DFT results

At the HSE06 on r2SCAN geometries (VASP) level, Ca substituting for B at the (111) coherent twin boundary in BP (space group F-43m) (polar rotation twin boundary, defect charge -1, with respect to the same defect in the bulk on the lower-energy side) (remark: not checked against measurements; uncertain by about 0.005 eV from the potential step across the fault) shows a site energy at 1.0 Å from the fault center toward the anion face (hexagonal stacking) of -0.038 eV and an E_site at d = 1.6 Å from the fault center (cation-face side, cubic layer) of -0.493 eV. At the PBEsol on rescaled r2SCAN geometries (VASP) level, Nb on Sc's site at the antiphase boundary on (111) in Al3Sc (space group Pm-3m) (with a shift of 1/2[1-10], relative to its site in the bulk) (remark: not checked against measurements; the reference site may not be converged) shows a site energy at 1.2 Å from the fault center with 11 Al and 1 Sc neighbors of -0.402 eV and a relative energy of the site adjacent to 12 aluminum atoms at a distance of 3.5 Å from the middle of the fault of -0.093 eV. At the RPBE on rescaled PBEsol geometries level, the Mo impurity on the (111) surface of Ir (space group Fm-3m) (unreconstructed stepped (332) slab, type-B close-packed step edge with a triangular microfacet, terraces 12.5 Å across, 8.1 Å of step per Mo impurity, with Mo on an outermost-layer Ir site at the centre of the terrace taken as zero) (remark: not checked against measurements) shows a site energy for substitution of a step-edge Ir atom of -0.03 eV, an E_site (solute replacing top-layer Ir at the step foot) of -0.35 eV, a site energy as a step-attached adatom (extra Ir atom referenced to the bulk) of 0.85 eV and an E_site (solute adatom on the terrace, μ_Ir = E_bulk per atom) of 1.55 eV. According to PBEsol on rescaled r2SCAN geometries (VASP), Sc on Cd's site at the I2 stacking fault on (0001) in CdSe (space group P63mc) (charge +1, relative to its site in the bulk on the polar fault's lower-energy side) (remark: not checked against measurements; uncertain by about 0.01 eV from the potential step across the fault) has an E_site at d = 0.4 Å from the fault center (cation-face side, cubic layer) of 0.060 eV and a site energy E_site in cubic (ABC) stacking at a distance of 3.1 Å from the central plane of the fault in the anion-face direction of 0.026 eV. At the PBEsol on rescaled r2SCAN geometries (VASP) level, Sb on C's site at the intrinsic stacking fault on (111) in C (space group Fd-3m) (charge 0, with its carrier, as in a heavily doped crystal, relative to its site in the bulk) (remark: not checked against measurements) shows a segregation energy in a hexagonally stacked layer 0.3 Å from the fault centre of -0.608 eV and a segregation energy in a hexagonally stacked layer 1.8 Å from the fault centre of -0.214 eV. According to RPBE on rescaled PBEsol geometries, the Si impurity on the (111) surface of Al (space group Fm-3m) (unreconstructed stepped (332) slab, type-B close-packed step edge with a triangular microfacet, terraces 13.1 Å across, 8.5 Å of step per Si impurity, with Si on an outermost-layer Al site at the centre of the terrace taken as zero) (remark: not checked against measurements; sensitive to the k-mesh) has a site energy for substitution of a step-edge Al atom of -0.10 eV, an E_site (solute replacing top-layer Al at the step foot) of 0.12 eV, a site energy as a step-attached adatom (extra Al atom referenced to the bulk) of -0.34 eV and an E_site (solute adatom on the terrace, μ_Al = E_bulk per atom) of 0.25 eV. At the PBEsol on rescaled r2SCAN geometries (VASP) level, interstitial Cu at the intrinsic stacking fault on (111) in SiC (space group F-43m) (charge +1, relative to its lowest site in the bulk on the polar fault's lower-energy side) (remark: not checked against measurements; uncertain by about 0.01 eV from the potential step across the fault) shows a relative energy of the site coordinated by 3 C, 1.6 Å from the fault centre towards the cation-terminated face of 0.366 eV and a relative energy of the site coordinated by 4 C, 4.1 Å from the fault centre towards the cation-terminated face of 0.021 eV.